Q: What does r2SCAN+rVV10, with faces that a learned potential relaxed and DFT didn't give for InGaSn2 (I-42d) (face: (0 0 1))?
A: The nanoparticle formation energy ΔE_f at a size of 5 nm, using slab models relaxed only with a machine-learned interatomic potential is 0.232 eV atom⁻¹.

Task: estimate the r2SCAN, with faces that a learned potential relaxed and DFT didn't result for Sc3BiN (Cmcm).
Answer: nanoparticle formation energy ΔE_f at a size of 5 nm, using slab models relaxed only with a machine-learned interatomic potential -1.039 eV atom⁻¹

Q: What does r2SCAN, with faces that a learned potential relaxed and DFT didn't give for KIr8Ga6Bi2 (P4/mmm)?
A: The nanoparticle formation energy ΔE_f at a size of 5 nm, using slab models relaxed only with a machine-learned interatomic potential is -0.210 eV atom⁻¹.

Task: estimate the r2SCAN, with faces that a learned potential relaxed and DFT didn't result for CsHf6Zr3N12 (P31m).
Answer: nanoparticle formation energy ΔE_f at a size of 5 nm, using slab models relaxed only with a machine-learned interatomic potential -1.582 eV atom⁻¹

Q: What does PBEsol, with faces that a learned potential relaxed and DFT didn't give for Ta3Ir (Pm-3n)?
A: The nanoparticle formation energy ΔE_f at a size of 5 nm, using slab models relaxed only with a machine-learned interatomic potential is -0.045 eV atom⁻¹.

Q: What does r2SCAN, with faces that a learned potential relaxed and DFT didn't give for Ti13C12Bi (P3m1)?
A: The nanoparticle formation energy ΔE_f at a size of 5 nm, using slab models relaxed only with a machine-learned interatomic potential is -0.792 eV atom⁻¹.

Task: estimate the r2SCAN+rVV10, with faces that a learned potential relaxed and DFT didn't result for SrZrRu3Sn2 (P4/nmm).
Answer: nanoparticle formation energy ΔE_f at a size of 5 nm, using slab models relaxed only with a machine-learned interatomic potential -0.297 eV atom⁻¹

Task: estimate the r2SCAN, with faces that a learned potential relaxed and DFT didn't result for Gd2Mo3O12 (Ia-3d).
Answer: nanoparticle formation energy ΔE_f at a size of 5 nm, using slab models relaxed only with a machine-learned interatomic potential -2.544 eV atom⁻¹

Q: What does r2SCAN+U+rVV10, with faces that a learned potential relaxed and DFT didn't give for CaNi4O8 (R-3m) (face: (0 0 1))?
A: The nanoparticle formation energy ΔE_f at a size of 5 nm, using slab models relaxed only with a machine-learned interatomic potential is -1.129 eV atom⁻¹.

Task: estimate the PBEsol, with faces that a learned potential relaxed and DFT didn't result for Nb5Tl2Te2 (P4/mmm).
Answer: nanoparticle formation energy ΔE_f at a size of 5 nm, using slab models relaxed only with a machine-learned interatomic potential -0.003 eV atom⁻¹

Q: What does r2SCAN, with faces that a learned potential relaxed and DFT didn't give for KBC7 (Pmmm)?
A: The nanoparticle formation energy ΔE_f at a size of 5 nm, using slab models relaxed only with a machine-learned interatomic potential is 0.038 eV atom⁻¹.

Task: estimate the BEEF-vdW, with faces that a learned potential relaxed and DFT didn't result for Sr2Bi2O7 (Fd-3m).
Answer: nanoparticle formation energy ΔE_f at a size of 5 nm, using slab models relaxed only with a machine-learned interatomic potential -1.582 eV atom⁻¹

Q: What does r2SCAN, with faces that a learned potential relaxed and DFT didn't give for CaTi4Sn3O12 (P2_1/m)?
A: The nanoparticle formation energy ΔE_f at a size of 5 nm, using slab models relaxed only with a machine-learned interatomic potential is -2.638 eV atom⁻¹.

Task: estimate the r2SCAN+rVV10, with faces that a learned potential relaxed and DFT didn't result for SrCdZn3Se5 (P2_13) (face: (2 1 1)).
Answer: nanoparticle formation energy ΔE_f at a size of 5 nm, using slab models relaxed only with a machine-learned interatomic potential -0.932 eV atom⁻¹

Task: estimate the r2SCAN+U, with faces that a learned potential relaxed and DFT didn't result for lanthanum iron garnet (La3Fe5O12).
Answer: nanoparticle formation energy ΔE_f at a size of 5 nm, using slab models relaxed only with a machine-learned interatomic potential -2.397 eV atom⁻¹

Q: What does r2SCAN+rVV10, with faces that a learned potential relaxed and DFT didn't give for La5Bi3 (P6_3/mcm) (face: (0 0 1))?
A: The nanoparticle formation energy ΔE_f at a size of 5 nm, using slab models relaxed only with a machine-learned interatomic potential is -0.758 eV atom⁻¹.

Q: What does r2SCAN, with faces that a learned potential relaxed and DFT didn't give for Co6NbTe3 (P6_3/m)?
A: The nanoparticle formation energy ΔE_f at a size of 5 nm, using slab models relaxed only with a machine-learned interatomic potential is 0.177 eV atom⁻¹.

Task: estimate the r2SCAN+rVV10, with faces that a learned potential relaxed and DFT didn't result for TlMoS2 (P6_3/mmc) (face: (0 0 1)).
Answer: nanoparticle formation energy ΔE_f at a size of 5 nm, using slab models relaxed only with a machine-learned interatomic potential -0.576 eV atom⁻¹

Q: What does r2SCAN, with faces that a learned potential relaxed and DFT didn't give for Tl2NbV5O16 (P21/m)?
A: The nanoparticle formation energy ΔE_f at a size of 5 nm, using slab models relaxed only with a machine-learned interatomic potential is -2.333 eV atom⁻¹.

Task: estimate the r2SCAN+rVV10, with faces that a learned potential relaxed and DFT didn't result for Sr2Ta2O7 (Cmc21).
Answer: nanoparticle formation energy ΔE_f at a size of 5 nm, using slab models relaxed only with a machine-learned interatomic potential -3.251 eV atom⁻¹

Task: estimate the r2SCAN, with faces that a learned potential relaxed and DFT didn't result for Fe5Te4 (I4/m).
Answer: nanoparticle formation energy ΔE_f at a size of 5 nm, using slab models relaxed only with a machine-learned interatomic potential 0.018 eV atom⁻¹

Task: estimate the r2SCAN+rVV10, with faces that a learned potential relaxed and DFT didn't result for PdAuSi (P-62m) (face: (0 0 1)).
Answer: nanoparticle formation energy ΔE_f at a size of 5 nm, using slab models relaxed only with a machine-learned interatomic potential -0.115 eV atom⁻¹

Q: What does r2SCAN, with faces that a learned potential relaxed and DFT didn't give for Co2Zn2N (P4/mmm) (face: (0 0 1))?
A: The nanoparticle formation energy ΔE_f at a size of 5 nm, using slab models relaxed only with a machine-learned interatomic potential is 0.249 eV atom⁻¹.

Q: What does r2SCAN+rVV10, with faces that a learned potential relaxed and DFT didn't give for SrBi2O4 (C2/m)?
A: The nanoparticle formation energy ΔE_f at a size of 5 nm, using slab models relaxed only with a machine-learned interatomic potential is -1.850 eV atom⁻¹.